First-principles data

tetragonal Rb2CdF2I2 in I4/mmm, biaxial ε∥ = -0.5%, (001) plane / PBEsol / strain-induced change in total energy: 0.286 meV atom⁻¹ / mean in-plane stress σ∥ (positive = tensile): -0.331 GPa
2H-SnS2 in P-3m1, +1.6% biaxial strain in the (10-10) plane / LDA / strain-induced change in total energy: 2.582 meV atom⁻¹ / mean in-plane stress σ∥ (positive = tensile): 1.277 GPa
tetragonal GeSi2 in I-4m2, uniaxial strain ε = +2.4% along [001] / GFN1-xTB (tight binding) / strain-induced change in total energy: 3.347 meV atom⁻¹ / uniaxial stress (+ tensile, − compressive): 1.998 GPa
rutile SnO2 in P42/mnm, biaxial ε∥ = -0.75%, (100) plane / WC / strain-induced change in total energy: 1.123 meV atom⁻¹ / mean in-plane stress σ∥ (positive = tensile): -1.975 GPa